diffusion of the pair of substitutional Mn and a vacancy on Si sites along the (110) twin boundary in MnP-type NiSi by DFT (PBEsol) (remark: not checked against measurements) → segregation energy from the same defect in bulk NiSi (negative if bound) -1.52 eV
diffusion of the Ni self-interstitial along the coincidence interface of Pnma NiSi(010) with Ta-terminated WC-type TaN(0001), matched at 5:19 surface cells, rotated by 7.4°, TaN strained by 3.5% and -3% by RPBE (remark: the same calculation in r2SCAN missed its lab check; an idealized interface; the defect's lowest form includes an antisite, and might come apart) → segregation energy from the same defect in bulk NiSi (negative if bound) -1.22 eV